Simulation summary

1. K3Mo4O12 in C2/m: r2SCAN+U, with faces that a learned potential relaxed and DFT didn't formation energy of a 5 nm nanoparticle from MLIP-relaxed slabs (no DFT relaxation) -2.033 eV per atom